1. Ba2TiNbO6 in P4/mmm, No. 123: MACE-MPA-0 (machine-learned potential) lowest zone-centre optic mode frequency (negative when imaginary) -98.62 1/cm
2. Na6SbBi in P-6m2, No. 187: DFT (PBE) lowest zone-centre optic mode frequency (negative when imaginary) 38.63 1/cm
3. ordered Hf0.5Ti0.5O2 in P-4m2, No. 115, in the HfZrO4 lattice: r2SCAN+SOC lowest zone-centre optic mode frequency (negative when imaginary) -173.4 1/cm
4. ordered Ge0.375Si0.625 in Pmm2, No. 25: DFT (PBEsol) lowest zone-centre optic mode frequency (negative when imaginary) 92.13 1/cm